Computed values

Calculations on the gas-phase dissociation Sb(OEt) → Sb + OEt with PBE0-D3(BJ)//ωB97X-D3(BJ) (remark: not checked against measurements; a structure keeps a stray imaginary mode) yield a bond dissociation energy at 0 K of 2.37 eV.
Calculations on the gas-phase dissociation CrCl3 → CrCl2 + Cl with r²SCAN-D4//ωB97X-D3(BJ) (remark: not checked against measurements) yield a bond dissociation energy at 0 K of 3.29 eV.
With r²SCAN-D4//ωB97X-D3(BJ), we obtain for the gas-phase dissociation RuMe2 → RuMe + CH3 (remark: not checked against measurements) a bond dissociation energy at 0 K of 2.30 eV.
Calculations on the gas-phase dissociation AlMe2F → AlMe2 + F with CCSD(T)//ωB97X-D3(BJ) (remark: not checked against measurements) yield a bond dissociation energy at 0 K of 6.96 eV.
Calculations on the gas-phase dissociation TiCl3(NEt2) → TiCl3 + NEt2 with PBE0-D3(BJ)//ωB97X-D3(BJ) (remark: not checked against measurements) yield a bond dissociation energy at 0 K of 3.01 eV.
Calculations on SnClI₃ → SnI₃ + Cl (gas phase) with ωB97M-V//ωB97X-D3(BJ) (remark: not checked against measurements) yield a bond dissociation energy at 0 K of 3.41 eV.
Calculations on the gas-phase dissociation NHEt → C2H5 + NH (parent molecule: ethylaminyl radical) with PBE0-D3(BJ)//ωB97X-D3(BJ) (remark: not checked against measurements) yield a bond dissociation energy at 0 K of 3.34 eV.
With PBE0-D3(BJ)//ωB97X-D3(BJ), we obtain for the gas-phase dissociation THF → C4H7O (SMILES [CH]1CCCO1) + H (parent molecule: tetrahydrofuran) (remark: not checked against measurements) a bond dissociation energy at 0 K of 3.76 eV.
Calculations on PbOF₂ → PbF₂ + O (gas phase) with PBE0-D3(BJ)//ωB97X-D3(BJ) (remark: not checked against measurements) yield a bond dissociation energy at 0 K of 0.46 eV.
With PBE0-D3(BJ)//ωB97X-D3(BJ), we obtain for the gas-phase dissociation CH2=C=O → CHCO + H (parent molecule: ketene) (remark: not checked against measurements) a bond dissociation energy at 0 K of 4.39 eV.
Calculations on BF₃(OH₂) → BF₂(OH₂) + F (gas phase) with r²SCAN-D4//ωB97X-D3(BJ) (remark: not checked against measurements) yield a bond dissociation energy at 0 K of 7.19 eV.
Calculations on the gas-phase dissociation NMe → N + CH3 with PBE0-D3(BJ)//ωB97X-D3(BJ) (remark: not checked against measurements) yield a bond dissociation energy at 0 K of 3.33 eV.
Calculations on cleavage of the ScH₂–NH₂ bond in gas-phase ScH₂(NH₂) with ωB97M-V//ωB97X-D3(BJ) (remark: not checked against measurements) yield a bond dissociation energy at 0 K of 4.35 eV.
With r²SCAN-D4//ωB97X-D3(BJ), we obtain for GeBrI₂ → GeI₂ + Br (gas phase) (remark: not checked against measurements) a bond dissociation energy at 0 K of 1.87 eV.
With B2GP-PLYP-D3(BJ)//ωB97X-D3(BJ), we obtain for the gas-phase dissociation ZrFCl3 → ZrCl3 + F (remark: not checked against measurements) a bond dissociation energy at 0 K of 6.50 eV.
With ωB97M-V//ωB97X-D3(BJ), we obtain for the gas-phase dissociation Pt(CO)2(SMe2) → Pt(CO)(SMe2) + CO (remark: not checked against measurements) a bond dissociation energy at 0 K of 0.83 eV.
Calculations on Mg(OH) → Mg + OH (gas phase) with B2GP-PLYP-D3(BJ)//ωB97X-D3(BJ) (remark: not checked against measurements) yield a bond dissociation energy at 0 K of 3.10 eV.
Calculations on the gas-phase dissociation IrF(CO) → Ir(CO) + F with B2GP-PLYP-D3(BJ)//ωB97X-D3(BJ) (remark: not checked against measurements) yield a bond dissociation energy at 0 K of 4.02 eV.
Calculations on bond breaking in a free ScS molecule to give neutral Sc and S atoms with ωB97M-V//ωB97X-D3(BJ) (remark: not checked against measurements) yield a bond dissociation energy at 0 K of 4.56 eV.
With B2GP-PLYP-D3(BJ)//ωB97X-D3(BJ), we obtain for the gas-phase dissociation mmp → Me2CO + CH2OMe (parent molecule: 1-methoxy-2-methyl-2-propoxyl radical) (remark: not checked against measurements) a bond dissociation energy at 0 K of -0.16 eV.
With r²SCAN-D4//ωB97X-D3(BJ), we obtain for the gas-phase dissociation CFBr → CF + Br (remark: not checked against measurements) a bond dissociation energy at 0 K of 2.84 eV.
With PBE0-D3(BJ)//ωB97X-D3(BJ), we obtain for the gas-phase dissociation W(vinyl)F5 → WF5 + C2H3 (remark: not checked against measurements) a bond dissociation energy at 0 K of 2.38 eV.
Calculations on the gas-phase dissociation CHF2CF2CHF2 → CHF2CF2 + CHF2 (parent molecule: 1,1,2,2,3,3-hexafluoropropane) with r²SCAN-D4//ωB97X-D3(BJ) (remark: not checked against measurements) yield a bond dissociation energy at 0 K of 3.58 eV.
Calculations on Cu(C₂H₄) → Cu + C₂H₄ (gas phase) with CCSD(T)//ωB97X-D3(BJ) (remark: not checked against measurements) yield a bond dissociation energy at 0 K of 0.27 eV.
With PBE0-D3(BJ)//ωB97X-D3(BJ), we obtain for the gas-phase dissociation GaEt2Cl → GaEt2 + Cl (remark: not checked against measurements) a bond dissociation energy at 0 K of 4.66 eV.
Calculations on cleavage of the RuCl(CO)₂–CO bond in gas-phase RuCl(CO)₃ with r²SCAN-D4//ωB97X-D3(BJ) (remark: not checked against measurements) yield a bond dissociation energy at 0 K of 1.28 eV.
With CCSD(T)//ωB97X-D3(BJ), we obtain for PH₂Br → PH₂ + Br (gas phase) (remark: not checked against measurements) a bond dissociation energy at 0 K of 2.65 eV.
Calculations on the gas-phase dissociation Nb(NMe2)3 → Nb(NMe2)2 + NMe2 with PBE0-D3(BJ)//ωB97X-D3(BJ) (remark: not checked against measurements) yield a bond dissociation energy at 0 K of 3.25 eV.
Calculations on AlCl₂(SH) → AlCl(SH) + Cl (gas phase) with ωB97M-V//ωB97X-D3(BJ) (remark: not checked against measurements) yield a bond dissociation energy at 0 K of 5.04 eV.
Calculations on the gas-phase dissociation MoCl2(PMe3) → MoCl(PMe3) + Cl with PBE0-D3(BJ)//ωB97X-D3(BJ) (remark: not checked against measurements) yield a bond dissociation energy at 0 K of 4.05 eV.
Calculations on the gas-phase dissociation AlH2(SiH3) → AlH2 + SiH3 with B2GP-PLYP-D3(BJ)//ωB97X-D3(BJ) (remark: not checked against measurements) yield a bond dissociation energy at 0 K of 2.92 eV.
With PBE0-D3(BJ)//ωB97X-D3(BJ), we obtain for RuOBr → RuBr + O (gas phase) (remark: not checked against measurements; a ground state's spin is unsure) a bond dissociation energy at 0 K of 4.53 eV.